Simulation summary

crystal, space group, theory, largest lasting moment of a d shell in the paramagnet [μB], largest instantaneous moment of a d shell [μB], mass enhancement of the quasiparticles
Hf3Se5Te3Ti, No. 156, PBEsol+DMFT, 0.105, 1.494, 1.084